Computed values

Q: What does DFT-r2SCAN give for cleavage along a (111) plane decorated with N interstitials in Al (space group Fm-3m, No. 225) (3.63 N per nm² or 1 per 4 primitive cells of the plane, neutral cell, cut between atomic planes 2.30 Å apart)?
A: The rigid separation energy (at a rigid opening of 2.2 Å) is 1.569 J/m² and the rigid separation energy (rigidly separated, far apart) is 1.706 J/m².

Task: estimate the DFT-r2SCAN result for cleavage fracture on (210) planes in TiN (space group Fm-3m, No. 225) (cut between atomic planes 0.95 Å apart, with Ti and N outermost on both sides) (remark: r2SCAN probably overstates the clean faces' magnetism).
Answer: rigid separation energy (at a rigid opening of 1.05 Å) 3.438 J/m², rigid separation energy (at a rigid opening of 1.4 Å) 4.221 J/m², rigid separation energy (at a rigid opening of 1.9 Å) 4.867 J/m², rigid separation energy (at a rigid opening of 2.6 Å) 5.282 J/m², rigid separation energy (at a rigid opening of 3.6 Å) 5.510 J/m² and rigid separation energy (rigidly separated, far apart) 5.611 J/m²